| Formula | Space group | measured | Theory | Remark | Result |
|---|---|---|---|---|---|
| c-boron arsenide | - | zone-centre LO phonon 714 cm⁻¹ (zinc blende, Raman scattering) | PBE0 | - | highest zone-centre mode frequency (LO/TO splitting included) 724 cm-1; LO phonon frequency at Γ 724 cm-1 |
| cubic strontium chloride | - | zone-centre LO phonon 223 cm⁻¹ (fluorite, single crystal, 300 K, infrared reflectivity) | r²SCAN0 | - | highest zone-centre mode frequency (LO/TO splitting included) 231 cm-1; LO phonon frequency at Γ 231 cm-1 |
| monoclinic Ga2S3 | Cc | Ga2S3 (γ, F-43m): zone-centre LO phonon 10.8 THz, or 360 cm⁻¹ (298 K, infrared reflectivity) | BLYP | - | highest zone-centre mode frequency (LO/TO splitting included) 390 cm-1 |
| aluminum nitride | - | zone-centre LO phonon 893 cm⁻¹ (wurtzite, A1) | revPBE+D3 | - | highest zone-centre mode frequency (LO/TO splitting included) 914 cm-1 |
| rocksalt calcium sulfide | - | zone-centre LO phonon 342 cm⁻¹ | GGA-PBEsol | - | highest zone-centre mode frequency (LO/TO splitting included) 344 cm-1; LO phonon frequency at Γ 344 cm-1 |
| ZrSiS | P4/nmm | - | r²SCAN, harmonic | the same as without the splitting, since it is a metal in r²SCAN | highest zone-centre mode frequency (LO/TO splitting included) 345 cm-1 |
| rutile magnesium fluoride | P4₂/mnm, tetragonal | - | BLYP | - | highest zone-centre mode frequency (LO/TO splitting included) 584 cm-1 |
| c-boron phosphide | - | zone-centre LO phonon 827 cm⁻¹ (zincblende, Raman) | GGA-PBEsol | - | highest zone-centre mode frequency (LO/TO splitting included) 817 cm-1; LO phonon frequency at Γ 817 cm-1 |
| tetragonal Na3SbS4 | P-421c | - | PBEsol, harmonic, on the crystal relaxed again in that | - | highest zone-centre mode frequency (LO/TO splitting included) 387 cm-1 |
| hexagonal beryllium | P6₃/mmc, hexagonal | - | GGA-PBEsol | the same as without the splitting, since it has no polar mode | highest zone-centre mode frequency (LO/TO splitting included) 698 cm-1 |
| alpha-tin | - | zone-centre LO phonon 197 cm⁻¹ (α, 300 K) | revPBE+D3 | the same as without the splitting, since it has no polar mode | highest zone-centre mode frequency (LO/TO splitting included) 185 cm-1 |
| pyrochlore yttrium dititanate | Fd3̄m, cubic | - | HSE06+D3 | - | highest zone-centre mode frequency (LO/TO splitting included) 822 cm-1 |